(110) surface of molybdenum with a 2×1 superstructure of oxygen in threefold hollows at half-monolayer coverage, reacted AlCl3 (split into AlCl2 (on O) and Cl (on Mo)), surface concentration Γ = 0.89 nm⁻²
functional: r2SCAN on r2SCAN+rVV10 geometries
remark: other products may be lower
work function Φ of the adsorbate/substrate system: 5.44 eV